Simulation summary

Calculations on the surface reaction CCCHCHCC* + O* ⟶ CCCHCCC* + OH* on the Mo(321) slab with RPBE//rev-vdW-DF2 (remark: a much lower path may exist) yield an E_act vs. separately adsorbed reactants of 2.46 eV.
Calculations on a 3-atom Ti cluster on bare TiC(100) (lowest flat-lying form) with r²SCAN+rVV10 yield a d_min(Ti-Ti) in the cluster of 2.65 Å, a minimum distance to surface C atoms of 2.03 Å, a total Bader charge of the cluster of 2.54 e, a Hirshfeld-partitioned net spin moment on the supported cluster of 0.0 μB and an E_adh (vs. isolated cluster at its as-adsorbed geometry, positive if bound) of 8.94 eV.